At the r2SCAN level, Cu3GaSe4 (I-42m, No. 121) shows a closest Cu–Se contact distance of 2.38 Å and a closest Ga–Se contact distance of 2.42 Å.
According to r2SCAN, Ag4SnF10 (I4/m, No. 87) has a closest Sn–F contact distance of 2.11 Å and a closest Ag–F contact distance of 2.29 Å.
According to r2SCAN+rVV10, Au2SbS2 (C2/m, No. 12) has a closest Au–S contact distance of 2.30 Å and a closest Sb–S contact distance of 2.53 Å.
At the r2SCAN level, Y6Mg23Bi (Fm-3m) shows a dNN(Mg–Mg) of 2.93 Å and a closest Y–Bi contact distance of 3.08 Å.
According to r2SCAN, V2AuAl (P4/mmm) has a closest Au–Al contact distance of 2.64 Å and a dNN(V–V) of 2.64 Å.
According to r2SCAN, BaCoNiGe2 (I-4m2, No. 119) has a closest Co–Ge contact distance of 2.34 Å, a closest Ni–Ge contact distance of 2.34 Å and a closest Ba–Ge contact distance of 3.47 Å.
At the r2SCAN level, TaCr (P6_3/mmc, No. 194) shows a dNN(Cr–Cr) of 2.38 Å, a closest Ta–Cr contact distance of 2.58 Å and a dNN(Ta–Ta) of 2.94 Å.
According to r2SCAN, ZrNi15Sb4 (P4/mmm, No. 123) has a dNN(Ni–Ni) of 2.60 Å, a closest Ni–Sb contact distance of 2.61 Å and a closest Zr–Ni contact distance of 2.62 Å.
According to r2SCAN+rVV10, CH4S (C2/c) has a closest C–H contact distance of 1.09 Å and a dNN(S–S) of 2.10 Å.
At the r2SCAN level, Na3AgCl4 (I4/mmm, No. 139) shows a closest Ag–Cl contact distance of 2.79 Å and a closest Na–Cl contact distance of 2.79 Å.
At the r2SCAN level, Sc2ZrSi2 (P4/mbm, No. 127) shows a dNN(Si–Si) of 2.48 Å, a closest Sc–Si contact distance of 2.78 Å and a closest Zr–Si contact distance of 2.82 Å.
According to r2SCAN, Pr5NiPb3 (P63/mcm) has a closest Pr–Ni contact distance of 2.88 Å and a closest Pr–Pb contact distance of 3.31 Å.
At the r2SCAN level, Y9Al3N2 (P-3m1) shows a closest Y–N contact distance of 2.36 Å and a closest Y–Al contact distance of 3.38 Å.
At the r2SCAN+rVV10 level, Cs3PuSb2Te6 (C2/m, No. 12) shows a closest Sb–Te contact distance of 3.10 Å, a closest Pu–Te contact distance of 3.15 Å and a closest Cs–Te contact distance of 3.77 Å.
At the r2SCAN level, Ta3Fe7NiPt (P3m1, No. 156) shows a dNN(Fe–Fe) of 2.36 Å, a closest Fe–Ni contact distance of 2.42 Å, a closest Ta–Fe contact distance of 2.77 Å, a closest Fe–Pt contact distance of 2.81 Å and a closest Ta–Ni contact distance of 2.81 Å.
According to r2SCAN+rVV10, Fr2PuBr6 (P-3m1, No. 164) has a closest Pu–Br contact distance of 2.75 Å and a closest Fr–Br contact distance of 3.88 Å.
According to r2SCAN, Y3GeO2 (Immm, No. 71) has a closest Y–O contact distance of 2.39 Å and a closest Y–Ge contact distance of 2.72 Å.
According to r2SCAN+U+rVV10, Cs2CrVBr6 (C2/m, No. 12) has a closest Cr–Br contact distance of 2.57 Å, a closest V–Br contact distance of 2.64 Å and a closest Cs–Br contact distance of 3.72 Å.
According to r2SCAN, Ag4Au8Sb (Pmm2, No. 25) has a closest Au–Sb contact distance of 2.77 Å, a dNN(Au–Au) of 2.82 Å, a closest Ag–Au contact distance of 2.87 Å and a dNN(Ag–Ag) of 2.93 Å.
According to r2SCAN+U, NaAgPuBr6 (P-31c, No. 163) has a closest Pu–Br contact distance of 2.77 Å, a closest Ag–Br contact distance of 2.88 Å and a closest Na–Br contact distance of 2.95 Å.
According to r2SCAN, Tm3CuSiS7 (P6_3, No. 173) has a closest Si–S contact distance of 2.11 Å, a closest Cu–S contact distance of 2.21 Å and a closest Tm–S contact distance of 2.71 Å.
At the r2SCAN+U level, nickel hexafluorosilicate (P-31c, No. 163) shows a closest Si–F contact distance of 1.70 Å and a closest Ni–F contact distance of 2.02 Å.
At the r2SCAN level, Ba3Pd3Ge (Cmcm, No. 63) shows a closest Pd–Ge contact distance of 2.62 Å, a dNN(Pd–Pd) of 2.81 Å and a closest Ba–Pd contact distance of 3.14 Å.
At the r2SCAN level, RbK2RhH6 (Fm-3m) shows a closest Rh–H contact distance of 1.66 Å, a closest Rb–H contact distance of 2.60 Å and a closest K–H contact distance of 3.05 Å.